1. IMgSbSe₂ (#12): r2SCAN smallest first-neighbour distance of iodine 2.845 Å, first-shell I bond distance (max.) 2.845 Å
2. CsI2 (C2/m): r2SCAN smallest first-neighbour distance of iodine 2.883 Å, first-shell I bond distance (max.) 3.295 Å